Simulation summary

Q: What does one-shot HSE06 on r2SCAN+rVV10 orbitals and geometries give for a free-standing (011) slab of polar orthorhombic (Pca21) Hf0.5Zr0.5O2 with 6 cation layers (c as the polar axis, Hf layers alternating with Zr layers, 37 Å² surface cell with 1 H⁺ bound to the negative side and 1 OH⁻ to the positive side) (remark: not checked against measurements)?
A: The surface energy γ (mean of both faces, relative to the crystal and free H2O at 0 K) is 1.1 J/m², the formation energy relative to monoclinic P21/c bulk and gas-phase H2O at 0 K is 494.8 meV per cation, the polymorph energy of the bulk from which the slab was cut, measured from the monoclinic (P21/c) bulk is 66.1 meV per cation and the reaction energy relative to the bare film per pair of charges added to the surfaces, with uptake of H2O (negative if favorable) is -2.949 eV.

Q: What does PBEsol on r2SCAN+rVV10 geometries give for a substrate-free HfO2 film 5 cation layers thick, cut parallel to the (101) plane of the tetragonal P42/nmc crystal (planes indexed using lattice constants 3.6, 3.6, 5.2 Å, after adsorption of 1 HF on each face of the 45 Å² cell) (remark: not checked against measurements)?
A: The surface energy γ (mean of both faces, relative to the crystal and free HF at 0 K) is 0.4 J/m², the formation energy relative to monoclinic P21/c bulk and gas-phase HF at 0 K is 254.8 meV per cation, the polymorph energy of the bulk from which the slab was cut, measured from the monoclinic (P21/c) bulk is 134.8 meV per cation and the E_ads per HF on the clean slab (negative if exothermic) is -2.265 eV.

Q: What does PBEsol on r2SCAN+rVV10 geometries give for a free-standing (111) slab of polar orthorhombic (Pca21) ZrO2 with 5 cation layers (bulk P ∥ c, 1 × [substitutional N_O on the +P face, H⁺(ads) on the −P face] per 46 Å² cell) (remark: not checked against measurements)?
A: The surface energy γ (mean of both faces, relative to the crystal and free NH3 and H2O at 0 K) is 1.4 J/m², the E_rel w.r.t. bulk monoclinic P21/c, NH3(g) and H2O(g) at 0 K is 445.1 meV per cation, the polymorph energy of the bulk from which the slab was cut, measured from the monoclinic (P21/c) bulk is 52.3 meV per cation and the reaction energy per pair of surface charges added to the bare film, consuming NH3 and releasing H2O (negative = favorable) is 0.482 eV.